Computed values

formula & symmetry & system & theory & remark & result \\
\hline
(100)-oriented Fr2RbNbTe4 surface & I-42m, tetragonal & 18.4 Å thick film & DFT (r2SCAN) & doubtful: the cells may differ in a second way, such as a distortion that only some of them made, so their differences needn't come from the stated change & ionization energy 4.97 eV \\
Mg5In & R32 & (10-10) surface, 7.9 Å film & DFT (r2SCAN) & - & mean distance to the nearest neighbour 3.073 Å; distance between the film's outermost nuclei 6.336 Å; shortest distance between two atoms 3.015 Å \\